| Crystal | System | Method | Remark | ⟨q_Bader⟩, added F, CN_Hf = 2 [e] | Mean F-Hf bond distance for added F coordinated to 2 Hf [Å] |
|---|---|---|---|---|---|
| aminated monoclinic HfO2(001), with 3.8 bridging NH2 and 3.8 bridging OH per nm², after replacing 2.8 NH2 per nm² by F | 1.05 nm² supercell | r2SCAN+rVV10 | the starting surface has a lower form | -0.77 | 2.132 |